Sr2Ca2SbBr5 [Immm], gap: HSE06, wavelength: 589, thickness: 500 | r2SCAN with spin-orbit coupling, by independent particles and with the shift to HSE06's gap | difference in optical absorption threshold between polarizations including spin-orbit interaction: 0.88 eV | solar cell efficiency limit η_max at 500 nm absorber thickness including spin-orbit interaction: 20.8 % | independent-particle electronic dielectric constant ε_∞ with SOC: 4.26